[PBEsol] Al₅GaN₆(10-10) (P31m), 4.7 Å film: γ_surf = 2.48 J/m^2
[PBEsol] BaNiS₂(100) (P4/nmm), 6.6 Å film: calculated VBM–CBM gap = 0.00 eV
[PBE+D3(BJ)] SrCaO2 (P-6m2), (11-20) surface, 5.1 Å film: EA = 1.63 eV
[HSEsol] ordered Cd₀.₅Mg₀.₅S (P3m1), Cu_Cd, 1 in 9: calculated maximum bandgap in the neighbourhood of the Fermi energy = 1.643 eV, calculated highest occupied to lowest unoccupied eigenvalue gap = 1.037 eV, M_tot per cell = 1 Bohr magnetons, largest on-site spin moment = 0.504 Bohr magnetons
[PBEsol] NbTi₃O₈ (C2/m): enthalpy of formation = -3.03 eV per atom
[HSE06] ordered Hg₀.₅Cd₀.₅Se₀.₅Te₀.₅(11-20) (R3m), 4.6 Å film: EA = 3.58 eV
[r²SCAN] Ca3SiN (Pm-3m): lattice parameter a = 4.783 Å, crystallographic density Dx = 2.463 g/cm³, mean nearest-neighbor separation = 2.590 Å, average distance from Si to its 12 nearest neighbors = 3.382 Å
[PBEsol] W₃Ge₂Si₄(100) (Fmm2), 4.6 Å film: E_vac − EF = 4.77 eV
[PBE] In2Sb4Se6Te3, sheet: EA = 4.87 eV
[PBEsol] stishovite (SiO₂) (P4₂/mnm), (001) surface plane, 6.7 Å film: mean nearest-neighbor separation = 1.714 Å, separation of the film's two opposite outermost atomic planes = 5.636 Å, min. internuclear distance = 1.669 Å
[r²SCAN] ordered HfSn₀.₅Ge₀.₅O₄ (Cmmm): lattice parameter a = 6.636 Å, b-axis lattice constant = 6.700 Å, cell length c = 6.247 Å
[WC] Ta2C (Pbcn): average DOS within approximately ±0.4 eV of the Fermi level = 0.362 states/eV per atom